With WC, we obtain for the (010) surface of ZrTiO4 (Pc) (9.9 Å film) a CBM depth below vacuum of 3.90 eV.

With GGA-PBEsol, we obtain for ZnCd$_2$MgTe$_2$S$_2$ (P1) a theoretical density of 4.859 g cm⁻³, a mean NN distance of 2.479 Å, a lattice parameter a of 6.007 Å, a b lattice parameter of 6.031 Å, a unit-cell parameter c of 7.298 Å and a mean Te–neighbor distance (4 nearest neighbors) of 2.748 Å.

Calculations on C substituting for N (site 2 of 2) in NaAgN2O4 (Cm) (25% C) with rSCAN yield a cell spin magnetic moment of 1 μB and a largest local magnetic moment (spin contribution) of 0.158 μB.

With GGA-PBEsol, we obtain for an As atom occupying a Te lattice site in Sn$_3$Se$_2$Te (P$\bar{3}$m1) (1 of 4 replaced) (remark: doubtful: it includes the strain energy of another functional's geometry) a ΔE$_{sub}$ of 0.65 eV.

Calculations on Zn$_3$Hg$_2$S$_2$Se$_3$ (Cm) with GGA-PBEsol yield a computed energy gap between occupied and unoccupied states of 0.000 eV.

Calculations on neutral interstitial Rb in LuRbS$_2$ (R$\bar{3}$m) (28-atom host supercell, chemical potentials taken from the elemental phases) with GGA-PBEsol (remark: doubtful: it includes the strain energy of another functional's geometry) yield a formation enthalpy of 2.75 eV.

Calculations on HfZr3O8 (I-42m) with HSE06@PBE yield a computed E$_g$ of 6.20 eV.

With PET-OMat-S (machine-learned potential), we obtain for a neutral Bi-on-Te antisite (6-fold site) in a sheet of GeBi2Te4 (under +1% of biaxial strain in its plane, 28-atom cell, from the pure elements) a formation enthalpy of 1.16 eV.

Calculations on a 2D slab of platinum disulfide (PtS$_2$) (P$\bar{3}$m1) (number of layers: 5) with rev-vdW-DF2 yield a CBM depth below vacuum of 5.01 eV.

Calculations on a (100)-oriented surface of Hf$_4$CN$_2$ (I4/mmm) (d$_{slab}$ = 11.2 Å) with DFT-LDA yield a density of electronic states g(E) within roughly 0.2 eV on either side of the Fermi level of 0.490 states/eV per atom.

Calculations on Ta$_2$HfO$_6$ (P$\bar{3}$m1) with GGA-PBEsol yield a formation enthalpy of -2.85 eV per atom.

Calculations on a 2D slab of ordered Sb$_2$S$_{1.5}$Se$_{1.5}$ (Pm) (1-layer) with PBE+D3(BJ) yield a formation enthalpy of -0.19 eV per atom.